Computed values

Formula, Symmetry, Theory, Remark, ΔE_f [eV atom⁻¹]
tetragonal BaY4In5, "P4/mmm, no. 123", SOGGA, doubtful: it includes the strain energy of another functional's geometry, -0.52